Crystal & Space group & System & Theory & θ$_{D}$^el [K] \\
\hline
monoclinic PbPtO₄ & P2/m & on the lattice of SnPtO4 & DFT (PBEsol) & 328.5 \\
tetragonal Ba$_{4}$PbO$_{5}$ & I4/m & - & DFT (PBEsol) & 285.9 \\
tetragonal Mo$_{2}$WAl & P4/mmm & - & optPBE-vdW & 354.8 \\
tetragonal Mn$_{3}$Ni & P$\bar{4}$m2 & - & MACE-MPA-0 (machine-learned potential) & 521.8 \\
LuGeSi & Cmcm & on the lattice of YGeSi & DFT (PBEsol) & 306.7 \\
orthorhombic ordered In$_{0.4}$Al$_{0.6}$As$_{0.8}$Sb$_{0.2}$ & Imm2 & - & PET-OMat-S (machine-learned potential) & 288.7 \\
monoclinic HgSnGePAs & Pm & - & DFT (r2SCAN) & 212.5 \\
tetragonal PbWO$_{4}$ & I4$_{1}$/amd & - & DFT (PBEsol) & 201.5 \\
cubic HfMnIrRh & F$\bar{4}$3m & - & DFT (r2SCAN) & 311.2 \\
InAlPSb & P3m1 & - & DFT (PBEsol) & 263.7 \\
Li2USe3 & C2/m & - & DFT (PBEsol) & 222.5 \\
monoclinic La$_{3}$Ru$_{2}$Si$_{3}$ & C2/m & - & DFT (PBEsol) & 276.8 \\
tetragonal GeSi$_{5}$C$_{6}$ & P$\bar{4}$m2 & - & DFT (r2SCAN) & 1081 \\
triclinic ordered In$_{0.25}$Al$_{0.75}$Sb$_{0.25}$As$_{0.75}$ & P1 & - & PET-OMat-S (machine-learned potential) & 304.2 \\
orthorhombic RuW$_{3}$Ni$_{2}$Ag$_{2}$Al$_{8}$ & Fmmm & on the lattice of RuW3Ni2Cu2Al8 & DFT (PBEsol) & 411.4 \\
rhombohedral LiBiO$_{3}$ & R3c & - & DFT (PBEsol) & 431.8 \\
orthorhombic Cd$_{2}$CoHgTe$_{4}$ & Pmm2 & - & MACE-MPA-0 (machine-learned potential) & 158.4 \\
Pt5Si3 & Pbam & - & DFT (r2SCAN) & 209.8 \\
tetragonal K$_{2}$MgBr$_{2}$Cl$_{2}$ & I4/mmm & - & DFT (PBEsol) & 212.9 \\
monoclinic WP$_{4}$ & C2/c & - & DFT (PBEsol) & 521.0 \\
orthorhombic MnFe$_{2}$ & Cmcm & - & DFT (r2SCAN) & 695.4 \\
monoclinic ordered K$_{0.5}$Rb$_{2.5}$CuBr$_{2}$ & C2/m & - & DFT (r2SCAN) & 136.5 \\
orthorhombic RbHg$_{2}$GaTe$_{4}$ & I222 & on the lattice of RbHg2InTe4 & DFT (PBEsol) & 110.3 \\
monoclinic HfTi$_{2}$PdNi$_{3}$P$_{4}$ & Pm & - & DFT (r2SCAN) & 468.8 \\